Calculated properties

When MgLaAlPb2 (P3m1, #156) is calculated with WC (remark: without LO-TO splitting), the highest phonon wavenumber at q = 0 (without LO–TO splitting) is 234 cm^-1.

We ran HSE06+D3 on Al4Te3SeAt4 (P1) (at 0.5 GPa) (remark: without LO-TO splitting) and found that its highest phonon wavenumber at q = 0 (without LO–TO splitting) is 400 cm^-1.

We ran PET-OMAD-S (machine-learned potential) on Be3CdZn3S7 (R3m) (remark: without LO-TO splitting) and found that its highest phonon wavenumber at q = 0 (without LO–TO splitting) is 625 cm^-1.

We ran r²SCAN+D3(BJ)-ATM on BaAu2O4 (I4_1/a, #88) (+1.2% uniaxial strain along [001]) (remark: without LO-TO splitting) and found that its highest phonon wavenumber at q = 0 (without LO–TO splitting) is 618 cm^-1.